Task: estimate the harmonic transition-state theory on optB88-vdW//rev-vdW-DF2 result for the RuF4–F bond-breaking step RuF5* → RuF4* + F* on Al-terminated RuAl(100) with 5.6 CH3 nm⁻² preadsorbed (periodic surface cell of 1.07 square nanometres) (remark: the same calculation in rev-vdW-DF2 missed its lab check on clean surfaces' barriers; the layer rearranges into a higher form than its reference, and a lower one may exist).
Answer: base-10 logarithm of the forward reaction rate constant in s⁻¹ at 200 °C 7.7, base-10 logarithm of the forward reaction rate constant in s⁻¹ at 300 °C 8.7, base-10 logarithm of the forward reaction rate constant in s⁻¹ at 400 °C 9.4 and log10 of the reverse rate constant in s⁻¹ at 300 °C, per site at unit coverages -6.3

Q: What does harmonic transition-state theory on optB88-vdW//rev-vdW-DF2 give for the reaction Mo(CH2CHCH2)Cp(CO)2* → Mo(CH2CHCH)Cp(CO)2* + H* on Mo(110) precovered with 4.6 NH per nm² (1.75 nm² cell) (remark: the same calculation in rev-vdW-DF2 missed its lab check on clean surfaces' barriers; the barrier may be too high, as the path starts above the reactants' lowest state; may be too fast, as any rise to the separated fragments isn't counted)?
A: The base-10 logarithm of the forward reaction rate constant in s⁻¹ at 200 °C is 1.6, the base-10 logarithm of the forward reaction rate constant in s⁻¹ at 300 °C is 3.7, the base-10 logarithm of the forward reaction rate constant in s⁻¹ at 400 °C is 5.1 and the log10 of the unblocked reaction probability per gas-surface encounter at 300 °C (no blocking by the layer) is 0.0.